Compound	Case	Theory	Remark	Result
dried amorphous SiO$_2$ surface exposing strained Si sites (free OH density 1.4 nm⁻²)	reaction Ru(tmm)(CO)3 → Ru(tmm)(CO)2* + CO (Ru(tmm)(CO)3 = tricarbonyl(trimethylenemethane)ruthenium) at a full inhibitor layer of butanethiol (bound by BuSH → C4H9S* + H*; 0.7 per nm²), simulation cell cross-section 1.45 nm²	r2SCAN+rVV10	an unconfirmed saddle; one patch of a glass that a learned potential made; the slab has a lower form	Bader charge of the reacting O atom at the transition state -1.44 e; Bader charge of the reacting Ru atom at the transition state 0.87 e; Bader charge of the reacting C atom at the transition state 1.16 e
amorphous HfO$_2$ carrying chemisorbed O-Co(C$_5$H$_5$)* (from CoCp2 + O-H*, CpH eliminated), 6.7 OH per nm²	reaction Co(C5H5)* + H2 → CoH(C5H5)* + H* (with that H on an atom that held the fragment), simulation cell cross-section 1.19 nm²	r2SCAN+rVV10	one patch of a glass that a learned potential made; the precursor's own reaction is doubtful; the reference surface relaxed to a lower form	Bader charge of the reacting O atom at the transition state -1.29 e; Bader charge of the reacting Co atom at the transition state 0.88 e
amorphous MoO3 with 4.1 OH per nm² (a model of molybdenum's native oxide), carrying the product of Ru(chd)(CO)3 → Ru(chd)(CO)2* + CO	reaction Ru(chd)(CO)2* + H2 → RuH(chd)(CO)2* + H* (with that H on an atom that held the fragment), simulation cell cross-section 1.46 nm²	r2SCAN+rVV10	one patch of a glass that a learned potential made; the precursor's own reaction is doubtful	Bader charge of the reacting O atom at the transition state -1.00 e; Bader charge of the reacting Ru atom at the transition state 1.03 e
clean (0001) facet of Ru	reaction [C7H5O2]* + Ru(tmm)(CO)3 → [C7H5O2]Ru(tmm)(CO)2* + CO (Ru(tmm)(CO)3 = tricarbonyl(trimethylenemethane)ruthenium) at a full inhibitor layer of benzoic acid (bound by PhCOOH → C7H5O2* + ½ H2; 1.9 per nm²), simulation cell cross-section 1.57 nm²	r2SCAN+rVV10	an unconfirmed saddle	Bader charge of the reacting O atom at the transition state -1.17 e; Bader charge of the reacting Ru atom at the transition state 0.86 e; Bader charge of the reacting C atom at the transition state 1.15 e
disordered RuO2 layer on Ru(0001), with 3.8 OH per nm² (a model of ruthenium's native oxide)	reaction [C5H7O2]* + Ru(tmm)(CO)3 → [C5H7O2]Ru(tmm)(CO)2* + CO (Ru(tmm)(CO)3 = tricarbonyl(trimethylenemethane)ruthenium) at a full inhibitor layer of acetylacetone (enol) (bound by Hacac + OH* → C5H7O2* + H2O; 2.5 per nm²), 1.57 nm² cell	r2SCAN+rVV10	one patch of a glass that a learned potential made	Bader charge of the reacting O atom at the transition state -1.23 e; Bader charge of the reacting Ru atom at the transition state 0.89 e; Bader charge of the reacting C atom at the transition state 1.14 e